Relaxed structures from a DFT study of the reaction Ge-S + HBr → Ge-Br + H-S of one molecule with one Ge-S bond in amorphous GeS2

They can include metastable forms, forms that only their symmetry keeps from distorting, and reference structures, such as a clean host or a free molecule. Many lattices were held, and may come from another functional. Learned potentials proposed many of the starting structures, and made any amorphous part.

A cell of the film with the gas or its products, at a minimum along the reaction's path (1 Br, 34 Ge, 1 H and 68 S atoms), relaxed in r2SCAN+rVV10:
104
Lattice="13.929 0.1517 0.3745 0.147 13.489 0.2666 0.3714 0.2651 14.7419" pbc="T T T"
S 8.312 0.569 0.323
Ge 8.72 6.256 0.539
Ge 6.334 1.35 0.733
S 11.965 2.062 0.926
S 1.087 10.883 0.961
S 3.083 2.813 1.052
S 10.144 7.693 1.494
S 4.702 5.852 1.781
Ge 2.678 6.794 1.79
S 13.15 8.322 2.184
S 8.369 4.943 2.324
S 0.972 0.712 2.613
Ge 0.833 9.459 2.635
S 1.394 5.248 2.744
Ge 12.707 1.025 2.76
S 11.79 12.561 2.785
S 5.913 1.932 2.863
S 11.978 4.932 2.857
Ge 10.111 6.117 3.074
S 2.812 8.555 3.144
Ge 13.436 6.496 3.404
S 7.464 8.854 3.396
S 5.149 11.669 4.127
S 8.34 12.779 4.052
S 10.726 9.747 4.23
Ge 7.229 10.879 4.299
Ge 6.271 13.608 4.343
S 2.957 2.935 4.534
S 5.917 8.099 4.476
S 0.366 10.574 4.526
Ge 12.192 11.365 4.612
Ge 1.271 1.519 4.669
S 11.88 1.74 4.737
S 9.747 6.631 5.207
S 13.384 7.165 5.532
S 13.374 2.875 5.554
Ge 11.379 8.098 5.569
S 2.133 13.2 6.036
S 5.817 0.953 6.13
S 5.264 4.577 6.111
S 7.83 10.209 6.416
S 11.568 12.379 6.522
Ge 3.264 3.76 6.576
S 3.927 8.148 6.616
Ge 6.226 8.219 6.828
Ge 3.767 0.441 6.902
S 1.779 5.34 7.108
H 6.985 11.017 7.089
S 7.592 6.489 7.499
S 11.213 8.572 7.737
S 9.65 3.815 7.814
Ge 11.583 10.736 8.021
Ge 6.047 5.047 8.127
S 4.44 11.997 8.136
S 3.132 2.184 8.156
Ge 3.084 6.853 8.177
S 13.731 10.766 8.929
S 8.419 0.37 9.006
Br 6.28 9.221 9.018
S 12.032 0.699 9.349
Ge 8.52 2.568 9.29
S 12.722 4.478 9.339
S 6.417 3.259 9.424
S 1.506 7.9 9.421
S 4.523 5.858 9.535
Ge 10.55 4.573 9.723
S 10.172 10.942 9.691
Ge 13.782 12.768 9.674
Ge 3.233 11.665 9.973
S 9.785 6.575 10.322
S 1.636 13.307 10.273
Ge 10.31 13.052 10.441
S 1.733 4.583 10.503
Ge 2.529 9.401 10.722
S 9.743 2.995 11.098
Ge 13.507 4.616 11.428
S 4.325 8.492 11.575
S 4.554 12.282 11.668
S 7.409 10.114 11.892
S 3.751 2.221 12.142
S 12.914 2.618 12.287
S 12.974 6.581 12.348
Ge 10.74 6.748 12.341
Ge 2.674 4.146 12.447
S 1.256 10.112 12.442
Ge 5.266 10.311 12.457
S 10.512 13.065 12.585
S 4.274 5.563 13.017
S 10.573 8.879 12.962
Ge 8.233 12.879 13.506
S 9.983 5.193 13.748
Ge 8.501 9.397 13.715
S 1.07 4.36 14.006
S 1.412 0.579 14.09
Ge 3.472 1.503 14.218
Ge 14.025 2.534 14.223
Ge 2.5 9.749 14.291
S 6.784 3.609 14.445
S 7.348 7.632 14.474
S 2.165 7.58 14.557
S 4.68 10.259 14.596
Ge 4.849 4.558 14.924
S 5.271 13.616 15.03
S 8.729 11.092 15.054

A cell of the film after the reaction (1 Br, 34 Ge, 1 H and 68 S atoms), relaxed in r2SCAN+rVV10:
104
Lattice="13.929 0.1517 0.3745 0.147 13.489 0.2666 0.3714 0.2651 14.7419" pbc="T T T"
Ge 6.621 1.462 0.591
Ge 8.821 6.349 0.612
S 11.945 1.935 0.932
S 3.306 2.776 1.147
S 1.735 10.987 1.239
S 4.879 5.878 1.713
Ge 2.863 6.808 1.677
S 10.059 7.848 1.728
S 13.351 8.483 2.073
S 1.434 5.237 2.317
S 8.42 4.994 2.364
S 12.023 5.036 2.645
S 5.481 11.999 2.605
Ge 1.101 9.426 2.675
S 11.895 12.266 2.711
Ge 12.479 0.853 2.798
S 6.521 1.987 2.797
S 0.678 0.814 3.06
Ge 10.152 6.145 3.169
Ge 13.542 6.553 3.17
S 2.933 8.305 3.299
Ge 5.769 0.154 3.76
S 7.207 8.976 3.959
S 10.831 9.566 4.387
Ge 6.005 10.826 4.42
S 11.162 1.459 4.539
S 0.533 10.49 4.554
Ge 12.336 11.173 4.602
S 3.99 1.193 4.795
S 6.084 7.487 4.756
S 1.629 3.544 4.994
Ge 0.428 1.688 5.089
S 13.6 7.02 5.342
S 9.924 6.481 5.364
S 4.049 10.421 5.355
S 7.125 12.477 5.489
S 12.328 2.71 5.657
Ge 11.607 7.936 5.651
S 4.915 4.577 6.162
H 4.406 10.992 6.53
S 11.773 12.225 6.503
S 1.268 13.341 6.671
Ge 3.316 0.585 6.811
Ge 2.853 3.979 6.794
Ge 6.312 7.724 7.003
S 1.749 5.761 7.479
Br 7.667 9.545 7.469
S 4.318 8.383 7.772
S 11.769 8.412 7.817
S 7.502 6.083 7.936
S 9.633 3.699 7.952
Ge 12.047 10.614 8.042
S 4.627 12.533 8.137
S 2.93 2.289 8.226
Ge 5.886 4.591 8.183
Ge 3.24 6.77 8.798
S 6.337 2.534 8.93
S 14.142 10.797 8.93
S 12.24 0.681 9.105
Ge 14.216 12.977 9.206
Ge 8.533 2.318 9.318
S 8.863 13.623 9.305
S 12.588 4.294 9.475
S 10.618 10.817 9.702
S 4.571 5.315 9.835
Ge 10.421 4.48 9.895
S 1.732 7.898 10.024
Ge 3.455 11.906 9.994
Ge 10.726 12.945 10.396
S 1.765 13.365 10.379
S 1.677 4.463 10.544
S 9.836 6.554 10.465
Ge 2.886 9.607 10.843
S 9.416 2.997 11.246
S 4.807 8.688 11.356
Ge 13.472 4.467 11.507
S 5.031 12.442 11.495
S 7.827 10.129 11.69
S 3.703 2.188 12.146
Ge 5.719 10.465 12.303
S 12.951 2.457 12.368
S 13.099 6.48 12.369
Ge 10.892 6.735 12.436
Ge 2.627 4.084 12.497
S 10.882 13.006 12.55
S 1.794 10.534 12.579
S 10.864 8.867 13.037
S 4.19 5.543 13.072
Ge 8.574 12.927 13.341
Ge 8.769 9.448 13.611
S 10.225 5.241 13.942
S 1.086 4.238 14.1
Ge 3.598 1.535 14.254
Ge 14.073 2.401 14.307
S 6.942 3.735 14.331
S 7.551 7.686 14.321
S 1.556 0.549 14.37
Ge 3.002 9.981 14.377
S 2.504 7.841 14.471
S 5.204 10.412 14.477
S 5.575 13.794 14.756
S 8.952 0.921 14.889
Ge 4.976 4.552 14.914
S 8.889 11.151 14.946

A cell of the film with the gas or its products, at a minimum along the reaction's path (1 Br, 34 Ge, 1 H and 68 S atoms), relaxed in r2SCAN+rVV10:
104
Lattice="14.9965 0.2922 0.1177 0.3114 13.8391 -0.1146 0.1406 -0.1104 13.7035" pbc="T T T"
S 12.068 0.419 0.316
Ge 11.607 5.335 0.316
S 3.274 3.644 0.396
Ge 1.651 1.689 0.488
S 12.564 10.521 0.618
S 1.557 10.055 0.662
Br 8.498 12.114 0.726
S 6.117 5.591 0.774
S 8.677 1.93 0.99
S 3.092 13.88 1.124
S 9.579 5.609 1.15
Ge 14.899 4.907 1.427
Ge 12.529 12.519 1.56
Ge 10.566 1.064 1.827
S 14.969 2.708 1.848
Ge 4.785 4.289 1.986
S 12.947 5.656 2.097
Ge 9.331 3.677 2.212
S 4.716 8.822 2.191
S 14.549 12.646 2.519
S 5.206 2.215 2.641
S 1.443 5.627 2.571
Ge 5.866 6.957 2.561
S 8.142 9.323 2.708
S 14.29 8.854 2.913
S 5.586 12.2 2.857
S 10.826 13.008 2.907
S 11.172 2.794 3.094
Ge 6.133 10.114 3.336
S 7.774 7.508 3.615
S 7.955 4.32 3.826
S 4.536 5.599 3.756
Ge 14.392 10.885 3.877
Ge 0.356 7.003 3.971
Ge 6.672 2.57 4.287
S 7.736 0.631 4.478
Ge 6.394 13.016 4.776
S 12.455 11.131 4.928
S 1.152 11.061 4.99
S 12.135 7.263 5.185
S 2.048 7.585 5.301
S 13.878 6.288 5.497
S 5.989 9.95 5.576
S 4.553 13.695 5.827
S 7.439 11.376 5.872
S 5.847 3.296 6.237
Ge 12.413 9.283 6.165
S 1.292 1.344 6.275
Ge 1.094 9.305 6.34
S 9.419 2.966 6.493
S 12.826 2.505 6.607
S 10.392 9.809 6.974
S 2.805 4.522 7.231
S 9.236 6.289 7.486
Ge 7.489 2.579 7.565
S 14.169 9.216 7.574
S 2.593 10.138 7.726
Ge 14.516 1.6 7.773
Ge 11.014 2.264 7.868
Ge 5.021 0.064 8.022
Ge 2.198 2.496 7.962
S 7.221 0.451 8.139
S 14.425 13.292 8.119
Ge 9.832 8.238 8.418
S 10.467 0.217 8.473
S 4.619 7.212 8.897
S 5.247 11.968 9.021
Ge 3.042 5.65 9.13
S 3.836 1.551 9.173
S 0.379 2.594 9.256
Ge 9.187 5.029 9.327
Ge 2.906 8.595 9.291
S 7.91 8.864 9.335
S 7.379 3.743 9.465
S 11.142 3.854 9.525
S 1.313 7.029 9.493
Ge 12.632 13.484 9.493
S 11.608 7.866 9.692
Ge 14.786 11.213 10.327
S 12.38 11.455 10.251
S 8.626 12.328 10.572
S 12.87 1.384 10.833
S 3.338 4.186 10.787
Ge 6.392 12.445 10.927
S 3.084 9.981 11.022
Ge 8.305 10.187 11.088
S 8.973 5.887 11.378
Ge 10.828 2.322 11.574
Ge 10.525 7.483 11.579
S 14.846 8.963 11.989
S 6.29 10.445 12.021
S 1.77 1.325 12.067
S 5.373 0.304 12.185
S 15.04 12.555 12.309
Ge 2.022 8.753 12.533
Ge 3.441 13.209 12.452
S 9.709 9.302 12.553
Ge 2.542 5.115 12.657
S 0.35 4.939 12.812
S 12.21 7.111 12.948
S 12.386 3.43 12.975
S 3.468 7.093 12.983
Ge 14.748 10.73 13.452
H 7.551 11.509 13.584

A cell of the film with the gas or its products, at a minimum along the reaction's path (1 Br, 34 Ge, 1 H and 68 S atoms), relaxed in r2SCAN+rVV10:
104
Lattice="14.9965 0.2922 0.1177 0.3114 13.8391 -0.1146 0.1406 -0.1104 13.7035" pbc="T T T"
Br 8.809 12.484 0.242
S 12.051 0.481 0.419
S 3.314 3.676 0.421
Ge 11.629 5.328 0.352
Ge 1.711 1.676 0.54
S 1.504 10.031 0.705
S 12.482 10.541 0.652
S 6.189 5.612 0.772
S 8.668 2.016 1.076
S 9.627 5.662 1.222
S 2.868 0.047 1.293
Ge 14.93 4.877 1.452
Ge 12.458 12.538 1.608
Ge 10.532 1.107 1.925
S 15.028 2.686 1.901
Ge 4.809 4.385 2.008
S 4.911 8.935 2.041
S 12.979 5.625 2.125
Ge 9.34 3.748 2.304
Ge 5.972 7.04 2.515
S 14.492 12.626 2.545
S 1.453 5.639 2.586
S 5.183 2.324 2.742
S 5.958 12.317 2.7
S 8.323 9.371 2.761
S 14.222 8.829 2.926
S 10.791 13.044 2.997
S 11.157 2.828 3.197
Ge 6.298 10.205 3.245
S 7.867 7.558 3.621
S 4.573 5.766 3.726
S 7.968 4.424 3.915
Ge 14.318 10.86 3.892
Ge 0.317 6.988 3.973
Ge 6.674 2.681 4.364
S 7.792 0.772 4.538
Ge 6.492 13.094 4.73
S 12.372 11.086 4.931
S 1.063 11.051 5.017
S 12.097 7.208 5.178
S 1.997 7.59 5.307
S 13.85 6.255 5.501
S 5.997 10.054 5.468
S 4.592 13.727 5.718
S 7.465 11.438 5.869
Ge 12.35 9.232 6.158
S 1.266 1.277 6.287
S 5.853 3.351 6.331
Ge 1.018 9.289 6.356
S 12.808 2.429 6.631
S 9.425 2.947 6.559
S 10.328 9.725 6.98
S 2.718 4.502 7.235
S 9.313 6.17 7.516
Ge 7.491 2.56 7.624
S 14.094 9.184 7.581
S 2.509 10.124 7.744
Ge 14.496 1.52 7.794
Ge 11.014 2.208 7.917
Ge 4.995 0.039 7.95
Ge 2.162 2.456 7.96
S 7.192 0.419 8.135
S 14.386 13.22 8.151
Ge 9.824 8.144 8.432
S 10.439 0.174 8.536
S 4.535 7.206 8.903
S 5.182 11.909 8.894
S 3.835 1.525 9.13
Ge 2.968 5.632 9.134
S 0.362 2.509 9.281
Ge 2.818 8.58 9.309
S 7.864 8.699 9.307
Ge 9.228 4.952 9.385
S 1.235 7.003 9.518
Ge 12.608 13.433 9.544
S 7.42 3.668 9.553
S 11.176 3.777 9.588
S 11.593 7.857 9.739
S 12.332 11.412 10.309
Ge 14.741 11.162 10.384
S 8.527 12.163 10.459
S 3.308 4.17 10.784
Ge 6.274 12.297 10.844
S 12.882 1.321 10.885
S 2.971 9.986 11.029
Ge 8.181 10.021 11.063
S 9.009 5.811 11.433
Ge 10.848 2.264 11.639
Ge 10.517 7.448 11.623
S 6.15 10.295 11.894
S 14.778 8.945 12.047
S 5.348 0.187 12.104
S 1.8 1.29 12.123
S 14.995 12.53 12.35
H 8.825 12.44 12.466
Ge 3.429 13.148 12.517
Ge 1.96 8.745 12.566
S 9.598 9.235 12.571
Ge 2.543 5.106 12.666
S 0.355 4.9 12.834
S 12.404 3.429 12.999
S 3.443 7.102 12.967
S 12.206 7.119 12.996
Ge 14.685 10.721 13.511

A cell of the film with the gas or its products, at a minimum along the reaction's path (1 Br, 34 Ge, 1 H and 68 S atoms), relaxed in r2SCAN+rVV10:
104
Lattice="14.9965 0.2922 0.1177 0.3114 13.8391 -0.1146 0.1406 -0.1104 13.7035" pbc="T T T"
S 12.031 0.369 0.22
Ge 11.678 5.294 0.345
S 3.284 3.688 0.458
S 12.679 10.457 0.543
Ge 1.524 1.829 0.563
S 1.64 10.07 0.627
S 6.171 5.6 0.796
S 8.609 1.903 0.927
S 2.666 0.088 0.996
S 9.615 5.531 1.112
Ge 12.485 12.453 1.449
Ge 14.923 5.024 1.538
Ge 10.478 0.957 1.709
Ge 4.825 4.32 2.026
S 14.986 2.847 2.067
Ge 9.333 3.605 2.187
S 12.928 5.686 2.182
S 4.853 8.871 2.209
S 14.474 12.722 2.458
S 1.519 5.731 2.619
Ge 5.969 6.977 2.579
S 10.626 12.812 2.626
S 5.206 2.238 2.726
S 8.264 9.362 2.813
S 14.374 8.929 2.925
S 5.852 12.262 2.923
S 11.135 2.626 3.042
Ge 6.245 10.142 3.413
S 7.895 7.508 3.623
S 8.005 4.298 3.826
S 4.625 5.654 3.791
Ge 14.433 10.981 3.849
Ge 0.464 7.118 4.012
Ge 6.699 2.578 4.36
S 7.803 0.668 4.622
S 1.21 11.211 4.926
S 12.5 11.201 4.891
Ge 6.501 13.012 4.935
S 12.258 7.333 5.23
S 2.173 7.741 5.29
S 14.016 6.382 5.544
S 6.053 9.953 5.645
S 7.525 11.344 6.012
S 4.639 13.598 6.015
S 1.298 1.412 6.158
Ge 12.528 9.372 6.155
S 5.883 3.296 6.315
Ge 1.209 9.47 6.299
S 12.793 2.518 6.551
S 9.424 2.993 6.566
S 10.53 9.873 6.984
S 2.862 4.572 7.204
S 9.329 6.356 7.49
S 14.297 9.37 7.545
Ge 14.531 1.648 7.667
Ge 7.518 2.595 7.669
S 2.713 10.255 7.705
Ge 11.044 2.279 7.898
Ge 2.207 2.537 7.864
S 14.473 13.341 8.034
Ge 5.056 0.051 8.231
S 7.248 0.487 8.354
Ge 9.97 8.299 8.424
S 10.506 0.226 8.514
S 4.667 7.244 8.845
S 0.375 2.662 9.139
Ge 3.074 5.699 9.114
S 3.74 1.567 9.197
Ge 2.968 8.649 9.227
S 8.069 9.192 9.153
Ge 9.283 5.091 9.324
S 1.354 7.102 9.409
S 5.283 12 9.353
S 7.451 3.836 9.523
S 11.218 3.879 9.541
Ge 12.719 13.507 9.458
S 11.761 7.845 9.652
S 12.519 11.476 10.222
Ge 14.923 11.294 10.295
S 12.961 1.41 10.795
S 3.291 4.234 10.785
S 3.204 9.987 10.978
S 9.053 6.027 11.34
Ge 8.204 9.862 11.278
Ge 6.115 12.708 11.372
S 8.258 12.102 11.492
Ge 10.93 2.318 11.588
Ge 10.709 7.502 11.569
S 14.95 9.036 11.907
S 5.224 0.875 11.989
S 6.564 8.579 12.018
S 1.43 1.802 12.147
Ge 3.195 13.682 12.141
S 15.112 12.624 12.307
S 10.041 9.434 12.425
Ge 2.122 8.781 12.488
Ge 2.561 5.148 12.701
S 0.362 5.118 12.939
S 12.354 7.044 12.949
S 12.486 3.393 13.016
S 3.538 7.11 12.98
Br 5.173 11.479 13.193
H 6.571 9.082 13.269
Ge 14.854 10.769 13.408

A cell of the film after the reaction (1 Br, 34 Ge, 1 H and 68 S atoms), relaxed in r2SCAN+rVV10:
104
Lattice="14.9965 0.2922 0.1177 0.3114 13.8391 -0.1146 0.1406 -0.1104 13.7035" pbc="T T T"
S 12.01 0.362 0.225
Ge 11.667 5.284 0.35
S 3.28 3.683 0.446
S 12.667 10.452 0.55
Ge 1.54 1.812 0.552
S 1.638 10.072 0.631
S 6.153 5.612 0.781
S 8.59 1.894 0.929
S 2.684 0.073 0.992
S 9.605 5.521 1.114
Ge 14.916 5 1.539
Ge 12.473 12.447 1.455
Ge 10.456 0.945 1.714
Ge 4.818 4.321 2.014
S 14.989 2.82 2.051
Ge 9.318 3.595 2.188
S 12.919 5.655 2.189
S 4.819 8.884 2.242
S 14.469 12.715 2.452
S 1.507 5.71 2.624
Ge 5.945 6.994 2.562
S 10.617 12.803 2.637
S 5.2 2.24 2.714
S 8.256 9.358 2.801
S 14.37 8.916 2.918
S 5.858 12.267 2.919
S 11.115 2.613 3.047
Ge 6.247 10.146 3.407
S 7.876 7.505 3.606
S 7.992 4.303 3.821
S 4.614 5.654 3.777
Ge 14.434 10.969 3.838
Ge 0.454 7.105 4.011
Ge 6.685 2.586 4.354
S 7.795 0.68 4.622
S 1.213 11.197 4.914
S 12.504 11.202 4.886
Ge 6.501 13.015 4.929
S 12.249 7.343 5.225
S 2.163 7.726 5.291
S 13.999 6.38 5.546
S 6.067 9.96 5.643
S 7.533 11.357 6.009
S 4.633 13.599 6.003
S 1.293 1.403 6.156
Ge 12.528 9.38 6.155
S 5.866 3.304 6.308
Ge 1.207 9.462 6.296
S 12.782 2.494 6.537
S 9.412 2.995 6.561
S 10.536 9.882 7
S 2.837 4.571 7.202
S 9.381 6.344 7.476
S 14.294 9.37 7.544
Ge 14.523 1.631 7.657
Ge 7.5 2.599 7.66
S 2.712 10.249 7.699
Ge 11.03 2.257 7.881
Ge 2.192 2.533 7.865
S 14.468 13.325 8.032
Ge 5.043 0.051 8.219
S 7.235 0.494 8.348
Ge 10 8.289 8.424
S 10.497 0.207 8.504
S 4.65 7.239 8.855
S 0.354 2.649 9.133
Ge 3.051 5.7 9.111
S 3.729 1.565 9.192
Ge 2.955 8.653 9.233
S 8.07 9.072 9.183
Ge 9.289 5.078 9.305
S 5.276 11.999 9.336
S 1.338 7.109 9.411
S 11.209 3.849 9.535
S 7.437 3.856 9.505
Ge 12.711 13.495 9.452
S 11.783 7.838 9.666
S 12.501 11.468 10.224
Ge 14.903 11.28 10.306
S 12.951 1.396 10.792
S 3.267 4.232 10.778
S 3.174 9.996 10.982
S 9.086 5.984 11.347
Ge 8.17 9.855 11.278
Ge 6.135 12.706 11.343
S 8.28 12.088 11.417
H 6.907 7.638 11.485
Ge 10.92 2.301 11.588
Ge 10.717 7.499 11.575
S 14.934 9.027 11.922
S 5.233 0.866 11.978
S 1.445 1.771 12.134
S 6.444 8.738 12.122
Ge 3.21 13.657 12.132
S 15.094 12.616 12.311
S 10.003 9.403 12.437
Ge 2.107 8.778 12.493
Ge 2.543 5.144 12.696
S 0.347 5.102 12.94
S 12.478 3.392 13.004
S 12.347 7.045 12.974
S 3.523 7.105 12.98
Br 5.258 11.446 13.172
Ge 14.844 10.765 13.42

A cell of the film with the gas or its products, at a minimum along the reaction's path (1 Br, 34 Ge, 1 H and 68 S atoms), relaxed in r2SCAN+rVV10:
104
Lattice="14.9965 0.2922 0.1177 0.3114 13.8391 -0.1146 0.1406 -0.1104 13.7035" pbc="T T T"
Ge 11.643 5.307 0.348
Br 8.796 12.441 0.306
S 12.08 0.443 0.406
S 3.328 3.639 0.421
Ge 1.712 1.66 0.538
S 1.533 10.012 0.701
S 12.519 10.514 0.658
S 6.181 5.595 0.796
S 8.696 1.971 1.08
S 9.635 5.626 1.212
S 3.171 13.862 1.173
Ge 14.945 4.868 1.447
Ge 12.505 12.512 1.61
Ge 10.568 1.073 1.918
S 15.032 2.676 1.898
Ge 4.826 4.321 2.013
S 12.995 5.621 2.118
S 4.835 8.864 2.15
Ge 9.369 3.71 2.297
S 14.544 12.605 2.537
S 1.479 5.617 2.577
Ge 5.943 6.983 2.568
S 5.232 2.255 2.708
S 5.912 12.254 2.743
S 8.268 9.323 2.769
S 14.268 8.814 2.931
S 10.851 13.025 3.011
S 11.196 2.803 3.181
Ge 6.252 10.146 3.304
S 7.848 7.51 3.648
S 4.578 5.66 3.763
S 7.991 4.371 3.907
Ge 14.376 10.846 3.893
Ge 0.362 6.97 3.974
Ge 6.705 2.62 4.346
S 7.813 0.706 4.534
Ge 6.5 13.046 4.751
S 12.435 11.078 4.942
S 1.127 11.028 5.014
S 12.142 7.194 5.186
S 2.045 7.563 5.308
S 13.895 6.238 5.501
S 6.004 10.013 5.534
S 4.61 13.693 5.747
S 7.483 11.397 5.891
Ge 12.403 9.218 6.161
S 1.302 1.282 6.286
S 5.872 3.3 6.306
Ge 1.071 9.266 6.356
S 9.445 2.929 6.55
S 12.839 2.432 6.635
S 10.381 9.721 6.977
S 2.778 4.492 7.243
S 9.323 6.177 7.507
Ge 7.51 2.537 7.613
S 14.148 9.165 7.583
S 2.562 10.101 7.745
Ge 14.532 1.525 7.793
Ge 11.038 2.201 7.911
Ge 5.336 13.861 7.857
Ge 2.204 2.451 7.963
S 7.223 0.401 8.147
S 14.431 13.221 8.148
Ge 9.857 8.145 8.428
S 10.475 0.16 8.521
S 4.584 7.191 8.925
S 5.22 11.897 8.924
S 3.861 1.508 9.146
Ge 3.015 5.618 9.145
S 0.398 2.516 9.278
Ge 2.863 8.564 9.317
S 7.902 8.73 9.297
Ge 9.235 4.949 9.369
S 7.421 3.672 9.528
S 1.28 6.986 9.52
Ge 12.645 13.424 9.531
S 11.184 3.774 9.58
S 11.619 7.838 9.735
S 12.365 11.401 10.292
Ge 14.771 11.148 10.377
S 8.56 12.18 10.507
S 3.345 4.151 10.793
S 12.907 1.315 10.876
Ge 6.304 12.299 10.874
S 3.002 9.967 11.038
Ge 8.215 10.026 11.073
S 9.008 5.814 11.414
Ge 10.871 2.25 11.632
Ge 10.532 7.433 11.615
S 6.182 10.285 11.904
S 14.807 8.922 12.042
S 5.36 0.184 12.132
S 1.802 1.28 12.119
S 15.02 12.508 12.347
H 8.825 12.421 12.531
Ge 3.433 13.14 12.51
Ge 1.987 8.72 12.566
S 9.634 9.226 12.57
Ge 2.57 5.085 12.67
S 0.381 4.883 12.829
S 12.425 3.406 13
S 3.468 7.079 12.982
S 12.22 7.093 12.986
Ge 14.715 10.695 13.506

A cell of the film after the reaction (1 Br, 34 Ge, 1 H and 68 S atoms), relaxed in r2SCAN+rVV10:
104
Lattice="14.9965 0.2922 0.1177 0.3114 13.8391 -0.1146 0.1406 -0.1104 13.7035" pbc="T T T"
S 12 0.238 0.253
S 3.238 3.658 0.418
H 8.866 8.845 0.366
Ge 1.584 1.683 0.526
Ge 11.672 5.189 0.471
S 12.717 10.338 0.65
S 6.233 5.45 0.653
S 1.633 9.935 0.718
S 8.556 1.742 0.862
S 3.053 13.833 0.989
S 9.604 5.332 1.205
Ge 12.463 12.348 1.515
Ge 14.936 4.89 1.591
Ge 10.387 0.772 1.694
S 5.143 8.879 1.785
Ge 4.807 4.329 1.94
S 15.002 2.689 1.994
Ge 9.27 3.396 2.185
S 12.939 5.476 2.304
Ge 6.104 6.951 2.338
S 6.032 12.225 2.636
S 10.543 12.628 2.612
S 14.373 12.625 2.645
S 5.039 2.254 2.71
S 1.453 5.612 2.757
S 8.443 9.332 2.934
S 14.269 8.824 3.037
S 11.032 2.4 3.079
Ge 6.35 10.112 3.195
S 4.649 5.789 3.6
S 7.942 7.44 3.561
S 7.924 4.23 3.73
Ge 14.293 10.857 4.007
Ge 0.36 7.016 4.128
Ge 6.585 2.57 4.283
S 7.758 0.695 4.458
Ge 6.477 13.005 4.692
S 1.083 11.105 5.056
S 12.363 11.074 5.075
S 2.098 7.67 5.357
S 5.894 9.964 5.392
S 12.164 7.259 5.463
S 4.566 13.671 5.644
S 13.937 6.323 5.724
S 7.362 11.324 5.881
S 1.313 1.545 6.038
S 5.824 3.372 6.215
S 12.827 2.587 6.42
S 9.44 3.083 6.42
Ge 12.42 9.298 6.422
Ge 1.143 9.367 6.428
S 2.837 4.685 7.168
S 10.474 9.896 7.362
Ge 14.552 1.714 7.549
Ge 7.509 2.617 7.463
Ge 11.057 2.317 7.736
S 14.257 9.275 7.727
Ge 2.204 2.634 7.773
S 9.085 6.543 7.84
S 2.7 10.198 7.759
Ge 4.995 0.124 7.861
S 7.209 0.472 7.913
S 14.526 13.41 7.918
S 10.57 0.26 8.362
Ge 9.746 8.435 8.868
S 3.812 1.644 8.973
S 4.714 7.221 8.951
S 0.388 2.681 9.071
Ge 3.084 5.698 9.134
S 5.2 12.152 9.05
Ge 3.029 8.647 9.319
Ge 12.781 13.57 9.342
S 7.432 3.645 9.425
S 11.236 3.869 9.412
Ge 9.229 4.961 9.399
S 1.397 7.12 9.487
S 7.913 9.308 9.752
S 12.6 11.538 10.116
S 11.301 8.045 10.366
Ge 14.972 11.342 10.367
S 8.473 12.986 10.518
S 13.006 1.398 10.778
S 3.207 4.164 10.754
Ge 6.271 12.895 10.936
S 3.259 9.984 11.087
Ge 8.352 10.917 11.282
Ge 10.972 2.351 11.518
S 9.059 5.321 11.574
S 14.96 9.01 11.922
S 5.118 0.778 12.051
S 1.544 1.497 12.099
Ge 10.143 7.201 12.083
S 6.356 11.03 12.235
Ge 3.334 13.426 12.258
Ge 2.13 8.734 12.529
S 15.088 12.573 12.453
Br 10.225 10.806 12.624
Ge 2.516 5.102 12.674
S 3.549 7.041 12.911
S 12.532 3.429 12.951
S 0.326 5.07 12.997
S 8.347 8.022 13.135
S 11.976 7.126 13.317
Ge 14.866 10.682 13.483
